Calculated properties

Compound  Space group  Case  Theory  Remark  Result
orthorhombic CrMg<sub>3</sub>N<sub>4</sub>  Pmn2<sub>1</sub>, No. 31  substitutional C impurity at the N site (C<sub>N</sub>) (site 2 of 3), 1 in every 16 substituted  PBEsol  -  substitution energy 4.16 eV
Ga4AlAs5  Cm  -  r2SCAN  -  minimum distance between any two atoms 2.451 Å
Cd2SnSiP4  I-4  -  MS1  -  directionally averaged hole effective mass (harmonic mean) 0.343 m₀
orthorhombic Al<sub>2</sub>Ga<sub>3</sub>P<sub>4</sub>Sb  Imm2, No. 44  -  HISS  -  theoretical bandgap 1.71 eV
cubic PdIrLa<sub>2</sub>  Fm-3m, No. 225  substitutional Mn impurity at the Ir site (Mn<sub>Ir</sub>), 1 in every 8 substituted  HSE06  -  density of states within about 0.4 eV of the Fermi energy 0.528 states/eV per atom; spin polarization around the Fermi energy -1.70 %; total magnetic moment per cell 4.007 μB; largest on-site spin moment 4.654 μB
Hf2Ta2C3N  Pmmm  neutral C-on-N antisite, 32-atom cell, from the pure elements  HSE06  doubtful: it includes the strain energy of another functional's geometry  energy of formation 1.02 eV
orthorhombic AgLa<sub>2</sub>Si<sub>3</sub>  Fmmm, No. 69  -  HSE06  -  density of states within about 0.4 eV of the Fermi energy 0.307 states/eV per atom
Sr2CdAs2  Cmc21  neutral As vacancy (8-fold site), 30-atom cell, from the pure elements  PBEsol+D3(BJ)  doubtful: it includes the strain energy of another functional's geometry  energy of formation 3.62 eV